Computed values

trigonal Zn₄Cd₂Be₆Te₁₁Br (P3m1), far pair / DFT-HSE06 (remark: doubtful) / theoretical widest gap near the Fermi level: 1.430 eV
pyrite-type platinic oxide / MACE-MPA-0 (machine-learned potential) / volume: 10.4 Å³ per atom